Task: estimate the PET-OMAD-S (machine-learned potential) result for Mg3Bi (Pm-3m).
Answer: longitudinal acoustic velocity (polycrystalline average) 3.548 km/s, transverse sound velocity v_t of the polycrystalline aggregate 1.665 km/s and θ_D from elastic constants 194.0 K

Task: estimate the PBEsol result for Ge3SiO8 (R-3) (+1.6% uniaxial strain along [1-100]).
Answer: volume 8.5 Å3/atom

Task: estimate the HSE06@PBE result for elpasolite K2NaAlF6 (+0.75% biaxial strain in the (111) plane).
Answer: computed direct band gap 9.009 eV

Q: What does LDA give for tetragonal lead titanium tin oxide Pb2TiSnO6 (P4/mmm)?
A: The computed electronic band gap is 1.81 eV.

Q: What does PET-MAD-S 1.6 (machine-learned potential) give for monoclinic ordered In0.25Ga0.25Al0.5As0.75Sb0.25 (P21) (at 6 GPa)?
A: The volume is 23.6 Å3/atom.

Q: What does HSE06 give for monoclinic ordered Mg0.25Hg0.5Zn0.25Se (C2)?
A: The computed electronic band gap is 1.24 eV.

Task: estimate the LDA result for MgZn2O3 (P3m1) (-3% biaxial strain in the (10-10) plane).
Answer: strain-induced change in total energy 10.79 meV/atom and average in-plane normal stress (+ tensile, − compressive) -4.840 GPa

Q: What does LDA give for C40 VSi2 (P6422)?
A: The computed electronic band gap is 0.00 eV.
Experimentally, it has a band gap of 0 eV (a metal, no gap).